Computed values

Q: What does DD-RSH-CAM with spin-orbit coupling give for tetragonal Ge1 Hg1 S4 Tl2 in I-42m?
A: The calculated minimum direct energy gap less the fundamental gap with the dielectric-dependent range-separated hybrid DD-RSH-CAM is 0.00 eV.